Computed values

As on the Si site at the (103)[010] symmetric tilt grain boundary in C11b MoSi₂, lowest-energy site, one solute atom per 0.99 nm² / DFT (r2SCAN) / shortest As-Mo distance from the solute: 2.58 Å / shortest As-Si distance from the solute: 2.66 Å / As solute charge from Bader analysis: -0.57 e / V_Vor(As solute): 14.0 Å3